polar tetragonal (P4mm) PbTiO3(001) slab between the (001) faces of two short-circuited platinum electrodes, 17 cation planes thick, ending in PbO, fcc Pt strained to fit the film, abrupt single-domain model, with Ba in place of all the outermost cations at its top interface, polarized away from the top interface
functional: PBEsol with a finer k-mesh on r2SCAN+rVV10 geometries
remark: the same calculation in HSE06 missed its lab check
electron barrier (interface that the polarization points away from): 1.30 eV
electron barrier (interface that the polarization points toward): 0.80 eV
hole barrier (interface that the polarization points away from): 0.39 eV
hole barrier (interface that the polarization points toward): 0.88 eV